{"compound": "Si22C22O33H66 model of organosilicate glass (SiCOH) with a methyl-to-silicon ratio of 1", "system": "one H2O molecule, lowest-energy interstitial site of one cell, centre 2.72 Å from the nearest pristine host atom, shortest contact with the host H···O 2.14 Å, static configuration", "method": "r2SCAN+rVV10", "remark": "the glass is a bond-switching model", "7th highest harmonic frequency of the guest (host atoms fixed) [cm-1]": 130, "8th highest harmonic frequency of the guest (host atoms fixed) [cm-1]": 70, "9th highest harmonic frequency of the guest (host atoms fixed) [cm-1]": 60}
{"compound": "cubic Ir", "space_group": "Fm-3m, No. 225", "system": "Ru on Ir's site at the top of the slip by 1/6[11-2] on (111)", "method": "r²SCAN", "remark": "not checked against measurements", "segregation energy at the site closest to the fault plane (negative = bound) [eV]": 0.060, "E_seg at the most stable site near the fault, negative for binding [eV]": -0.039, "change in fault energy per 1% of sites, estimated for a dilute random solid solution [mJ/m²]": 1.0}
{"compound": "NaCl-type GaN with Hf on 18.8% of cation sites, compensated by 6.25% cation-site vacancies", "system": "relaxed lattice parameters and positions (zero stress), one Ga36Hf9N48 SQS, no configurational averaging", "method": "GGA-PBEsol", "remark": "the same calculation in r2SCAN+rVV10 missed its lab check", "energy difference from the wurtzite phase, E − E_wurtzite [meV per formula unit]": 391.0}
{"compound": "clean InP(110) surface with an adsorbed Ag_3 cluster", "system": "most stable isomer lying flat on the surface", "method": "r2SCAN+rVV10", "shortest Ag-Ag distance in the cluster [Å]": 2.74, "nearest-neighbour distance to surface P [Å]": 2.48, "net atomic charge summed over the cluster, Bader method [e]": 0.14, "net Hirshfeld spin moment of the cluster [μ_B]": 0.3, "metal–support adhesion energy of the whole cluster, with the free cluster held in its adsorbed shape (positive if bound) [eV]": 4.53}
{"compound": "Ti_W defect 1.2 Å beneath the Si-terminated surface of tetragonal WSi2(112)", "method": "r2SCAN+rVV10 on rescaled rev-vdW-DF2 geometries", "remark": "the same calculation in rev-vdW-DF2 missed its lab check on pure metals", "E_f(Ti_W) with respect to solid Ti and W [eV]": -0.61, "impurity segregation energy, E(this site) − E(same site type 5.1 Å deep) [eV]": -0.38}
{"compound": "amorphous HfF4", "system": "ligand transfer F* + SiHCl(CH3)2 → Cl* + SiHF(CH3)2, which hands Cl to a top Hf atom (originally bonded to 6 F), 1.39 nm² cell", "method": "rev-vdW-DF2//r2SCAN+rVV10", "remark": "not checked against measurements; one site of one small amorphous model", "binding energy of the reactant on the surface before reaction (negative if bound) [eV]": -0.69, "energy change of reaction, separated reactants to products after desorption [eV]": -0.15, "final-state energy before desorption, relative to the separated reactants [eV]": -0.78, "ΔE_des of the gaseous product [eV]": 0.64}
{"compound": "Al(CH3)3I(ads) → Al(CH3)3(ads) + I(ads) on Al-terminated Al3Ti(110)", "method": "harmonic transition-state theory on RPBE//rev-vdW-DF2", "remark": "only an estimate, as no saddle converged", "lg(k_fwd/s⁻¹) at 200 °C": 12.7, "lg(k_fwd/s⁻¹) at 300 °C": 12.8, "lg(k_fwd/s⁻¹) at 400 °C": 13.0, "log10 kb (s⁻¹ per site, unit coverages) at 300 °C": 12.5}
{"compound": "β-Ga2O3", "space_group": "C2/m", "system": "Ag on Ga's site, on the Ga site with 6 O neighbours at a mean 2.00 Å, net spin 0 μB at charge +2 and 1 μB at charge +1", "method": "DD-r2SCAN", "remark": "a lower electronic state was found; such values missed their lab check", "luminescence band width at 0 K for capture of an electron by the defect with charge +2 [eV]": 0.52}
{"compound": "Ge substituting for S in free-standing monolayer 2H-MoS2", "method": "rev-vdW-DF2", "remark": "a lower bound, as the guest's own compounds aren't counted; not checked against measurements", "E^f(q = 0) at the Mo-rich limit, Ge chemical potential set by bulk Ge in the diamond structure [eV]": 1.83, "E^f(q = 0) at the S-rich limit, Ge chemical potential set by bulk Ge in the diamond structure [eV]": 3.17}
{"compound": "non-crystalline SiO2 with free OH at an areal density of 1.4 nm⁻²", "system": "etch step (*O)2SiF2 + HF(g) → (*O)SiF3 + *OH (HF breaking the Si-O back bond; once the site has reacted with 1 HF), site: Si, initial bonds: F 1.58 Å, F 1.58 Å, O 1.59 Å, O 1.60 Å, bond broken: 1.60 Å, cell area: 1.45 nm²", "method": "HSE06-D3(BJ)//r2SCAN+rVV10 with a ωB97M-V cluster correction", "remark": "r2SCAN+rVV10 missed its lab check on barriers; one patch of a glass that a learned potential made; one site of one small amorphous model; the surface is metastable, as it has a lower form", "ΔE‡ relative to the adsorbed reactants [eV]": 1.02, "saddle-point energy relative to the separated-reactant asymptote [eV]": 0.59, "reverse barrier [eV]": 0.95}
{"compound": "rock-salt Al0.67Sc0.33N doped with 16.7 at.% Y (cation basis)", "system": "relaxed lattice parameters and positions (zero stress), one Al24Sc16Y8N48 SQS, no configurational averaging", "method": "r2SCAN+rVV10", "remark": "not checked against measurements", "a [Å]": 4.383}
{"compound": "Si–Si bond scission by OH⁻ in water for the silicon model cluster SiH2(OH)–Si(OH)3", "system": "3 extra explicit H2O, [etchant] = 1 M, associative pathway", "method": "DLPNO-CCSD(T)/CBS//B3LYP-D4 plus ωB97M-V/SMD solvation", "remark": "this method missed its lab check", "largest free energy barrier at 25 °C measured from the reactants or any preceding minimum [kJ/mol]": 56.2, "decadic logarithm of the Eyring–Polanyi rate per bond in s⁻¹ at 25 °C with etchant at 1 mol dm⁻³": 2.9}
{"compound": "tetragonal (P4mm) BaTiO3(001) sandwiched between VO2-terminated SrVO3(001) electrodes under short-circuit conditions", "system": "17 cation planes thick, ending in BaO, cubic perovskite SrVO3 strained to fit the film, abrupt single-domain model, planes counted from the interface that the polarization points away from", "method": "r2SCAN+rVV10", "remark": "not checked against measurements", "out-of-plane polar cation–anion displacement δz in cation plane 7 [Å]": 0.09, "out-of-plane polar cation–anion displacement δz in cation plane 8 [Å]": 0.11, "out-of-plane polar cation–anion displacement δz in cation plane 9 [Å]": 0.09, "out-of-plane polar cation–anion displacement δz in cation plane 10 [Å]": 0.11, "out-of-plane polar cation–anion displacement δz in cation plane 11 [Å]": 0.09, "out-of-plane polar cation–anion displacement δz in cation plane 12 [Å]": 0.11}
{"compound": "CCC(a) → C2(a) + C(a) on the molybdenum (321) surface", "method": "harmonic transition-state theory on RPBE//rev-vdW-DF2", "lg(k_fwd/s⁻¹) at 200 °C": 8.7, "lg(k_fwd/s⁻¹) at 300 °C": 9.5, "lg(k_fwd/s⁻¹) at 400 °C": 10.1, "log10 kb (s⁻¹ per site, unit coverages) at 300 °C": 4.6}
{"compound": "one Li atom on unsupported 1T-PtSe2 monolayer with one missing Pt atom", "method": "RPBE on r2SCAN+rVV10 geometries", "remark": "the same calculation in r2SCAN+rVV10 missed its lab check; a much deeper state that heals the lattice may be missing; a lower state that displaces an atom of the sheet isn't counted", "maximum binding energy over all sites, relative to the free atom (positive = bound) [eV]": 2.37, "most favourable site energy, adatom on the perfect sheet taken as zero [eV]": -0.66}
{"compound": "a-In-Ga-O (cation ratio In:Ga = 2:1)", "system": "O atom (bonded to 2 In and 1 Ga at 1.94 to 2.16 Å), undefected host, quenched structure no. 1", "method": "r2SCAN with semicore states", "remark": "such values missed their lab check; a learned potential made the glass", "C_Q(¹⁷O) [MHz]": 4.51}
{"compound": "a-Al2O3 slab with 7.2 surface OH per nm²", "system": "reaction WOCl4 → WOCl3* + Cl* (with one of the surface's O pulled off it and onto the W in the product's settled form), surface cell area 1.11 nm², p = 10 Pa", "method": "transition-state theory on HSE06-D3(BJ)//r2SCAN+rVV10", "remark": "r2SCAN+rVV10 missed its lab check on sticking probabilities; a higher saddle may lie on the way; includes a surface proton's move; one patch of a glass that a learned potential made; other bonds change too; the product can fall back, so it assumes a further step that takes 1 s; the slab has a lower form; with estimated vibrations", "log10 of the net rate per site in s⁻¹ at 150 °C, for this reaction in the absence of competing ones": 4.1, "log10 of the net rate per site in s⁻¹ at 250 °C, for this reaction in the absence of competing ones": 4.0, "log10 of the net rate per site in s⁻¹ at 350 °C, for this reaction in the absence of competing ones": 3.7, "log10 of the net rate per site in s⁻¹ at 450 °C, for this reaction in the absence of competing ones": 1.9}
{"compound": "low-density amorphous InGaZnO4 (5.53 g/cm³)", "system": "Zn atom (neighbours O at 2.00, 2.05, 2.12, 2.19 and 2.33 Å; H at 1.67 Å; nearest metal Ga at 2.82 Å; 1.67 Å from the defect) at interstitial H (charge -1; as H on metal; nearest metals Zn at 1.7 Å, Ga at 1.8 Å, Zn at 2.2 Å, Ga at 2.9 Å and Ga at 3.1 Å)", "method": "r2SCAN ΔSCF", "remark": "not checked against measurements; a learned potential made the glass; usually not the lowest form at this charge; without the cell's charged background, about 0.2 eV higher per unit of positive charge", "Zn 2p BE shift vs. mean Zn BE of the defect-free film [eV]": -0.50}
{"compound": "amorphous In-Ga-Zn oxide (In:Ga:Zn = 1:3:6)", "system": "O atom (bonded to 1 Ga and 3 Zn; 2.48 Å from the defect) at an O vacancy (charge 0; the missing O was bonded to 1 Ga and 3 Zn; nearest metals Zn at 1.5 Å, Zn at 1.6 Å, Zn at 1.9 Å, Ga at 2.6 Å and Zn at 3.1 Å)", "method": "r²SCAN", "remark": "not checked against measurements; a learned potential made the glass; includes a lasting rearrangement of the glass; with the core hole its sign may differ", "initial-state O 1s core-level binding energy shift relative to the O average in the defect-free film [eV]": 0.47, "initial-state chemical shift of the O 1s XPS binding energy from the same atom's defect-free value [eV]": 0.46}
{"compound": "bare Ru(0001)", "system": "AlCl3 adsorbed on a full inhibitor layer of aniline (bound by aniline → C6H6N* + ½ H2; 1.9 per nm²), 1.57 nm² cell", "method": "r2SCAN+rVV10", "remark": "not checked against measurements", "energy change on adsorption of the intact molecule (negative if bound) [eV]": -2.71}
{"compound": "the aqueous oxidation of the Si-Si bond of Si(SiH3)2(OH)-SiH3 (a cluster model of silicon) by Cl2", "system": "3 further explicit waters, etchant at 1 mol/L, one-step oxidation", "method": "ωB97M-V/C-PCM//B3LYP-D4", "remark": "this method missed its lab check; the change with temperature is unreliable", "decadic logarithm of the Eyring–Polanyi rate per bond in s⁻¹ at 80 °C with etchant at 1 mol dm⁻³": -0.2}
{"compound": "pristine m-HfO2(-111)", "system": "ordered monolayer of the carboxylic acid C12H24O3 (R-COOH → RCOO* + H*, R = 11-hydroxyundecyl, H* on a surface anion), coverage 4.58 molecules nm⁻², 2 per surface cell", "method": "rev-vdW-DF2", "remark": "this kind of calculation missed its lab check; such tilts were far too large", "average tilt of the tails away from the perpendicular to the surface [°]": 42}
{"compound": "alpha-Ge", "system": "H in an interstitial position, spin magnetic moments of 0 and 1 μB in charge states +1 and 0, respectively", "method": "HISS", "remark": "one charge is never the lowest (negative U); from an extrapolated curve; such barriers missed their lab check, and real ones can be far lower", "classical barrier for electron capture at charge state +1 (configuration-coordinate diagram) [eV]": 0.09}
{"compound": "gas-phase dissociative electron attachment e⁻ + MoO(acac) → Mo(acac) + O⁻", "system": "acac: acetylacetonato", "method": "ωB97M-V//ωB97X-D3(BJ)", "remark": "not checked against measurements; a ground state's spin is unsure", "thermochemical threshold at 0 K [eV]": 5.66}